Calculated properties

GaF3(01-12) surface at its five-coordinated site, reaction Ga* + 3 F* + HI(g) → Ga vacancy + GaF2I(g) + HF(g) at a top Ga atom (originally bonded to 5 F), 2.01 nm² cell by RPBE//r²SCAN+rVV10 (remark: r2SCAN+rVV10 missed its lab check on which materials etch) -> overall reaction energy per atom removed 1.64 eV